* RuRhCo₂(110) slab [P4/mmm, No. 123], slab thickness = 3.7 Å: PBE average DOS within approximately ±0.2 eV of the Fermi level 1.677 states/eV per atom, spin polarisation of the electronic states near the Fermi level -11.81 %, highest spin magnetic moment among all atomic sites 1.665 μB
* Li₃TlTe₂Se [P4/mmm, No. 123]: PBE formation energy -0.5 eV atom⁻¹
* PbSi₄Ge₅ [Cm, No. 8], neutral vacant germanium site (site 4 of 5), supercell size: 30 atoms, reference: pure elements: PET-OMat-S (machine-learned potential) formation energy E_f 2.6 eV
* zinc orthotitanate (Zn₂TiO₄) [P4₃22, No. 95], substitutional gold impurity at the zinc site (6-fold site), 1-in-8 replacement: HSE06 (remark: doubtful: the run may have ended in a false, metastable or unconverged electronic or spin state) computed widest DOS gap near the Fermi level EF 1.152 eV, computed E_LUMO − E_HOMO 0.000 eV, net μ_spin per cell 0.000 μB, highest spin magnetic moment among all atomic sites 0.000 μB; vs experiment: undoped Zn2TiO4 (cubic inverse spinel, Fd-3m): optical gap = 3.44 eV (direct Tauc plot, phase assigned within multiphase powder, diffuse reflectance Tauc plot)
* Ga4Ta3NbO16 [I-42m]: MACE-MPA-0 (machine-learned potential) V/N 13 A^3/atom
* Cd₂SeTe [R3m, No. 160], substitutional iodine impurity at the tellurium site, -1.2% biaxial strain in the (0001) plane (cubic {111}), 1 in 7 substituted: r2SCAN+D4 substitution energy E_sub 0.6 eV
* ScGe₂SbTe₅ [P3m1, No. 156], substitutional bismuth impurity at the germanium site (site 2 of 2), 1-in-8 replacement: rev-vdW-DF2 unit cell dimension a 4.239 Å, lattice parameter c 17.12 Å, average distance from the dopant site to its 6 nearest neighbors 3.134 Å, per-atom volume change ΔV/V0 1.517 %
* ε-HfH2 [I4/mmm]: LDA (VWN) average DOS within approximately ±0.2 eV of the Fermi level 0.169 states/eV per atom